DFT results

ordered W0.5Mo0.5Se0.75Te1.25 in P3m1, -3% biaxial strain in the (0001) plane by rSCAN (remark: doubtful) => hole mass (harmonic mean over directions) 0.789 m_e
ordered Cd0.875Mg0.125S0.875Se0.125 in R3m by hybrid DFT (HSE06) => calculated smallest direct gap 2.237 eV
Ti2SnPtS8 in P3m1 by HLE16 => electron effective mass 1.31 electron masses
CaIrPb2 in Cmcm by DFT (r2SCAN) => calculated band gap 0.00 eV
SrLa2SnO6 in R3, R3 order with 62% unlike pairs by hybrid DFT (HSE06) (remark: doubtful: a label or description may not fit the structure that was computed) => energy relative to the R3 order with 71% unlike pairs -7.523 meV/atom
Pd2CuGa in P4/mmm, -1.6% biaxial strain in the (001) plane by DFT (LDA) => density of states within about 0.2 eV of the Fermi level 0.190 states/eV per atom
CoIrNi4Zn2C2 in I4/mmm by DFT (r2SCAN) => formation energy -0.02 eV per atom
CuC2N3 in Cmcm by r²SCAN+D3(BJ) => median energy of the optical transitions 5.558 eV
Li2CuCl3 in I4/mmm by MACE-MPA-0 (machine-learned potential) => bulk modulus 38 GPa
Gd2Li2In in P4/mbm by MACE-MPA-0 (machine-learned potential) => shear modulus (Hill average) 15.10 GPa, Young's modulus (Hill average) 39.67 GPa, elastic constant C11 49.18 GPa, elastic constant C12 35.50 GPa, elastic constant C13 23.66 GPa, elastic constant C33 55.48 GPa
V3C in Pmmn by GFN1-xTB (tight binding) => energy relative to the Cmcm structure -34.67 meV/atom
MAX-phase V2GaC, +2% biaxial strain in the (0001) plane by DFT (r2SCAN) => volume 12.1 Å³ per atom